First-principles data

[DFT-LDA] Bi3InSe6 in P21/m, (010) surface, 4.1 Å film: ionization energy = 5.65 eV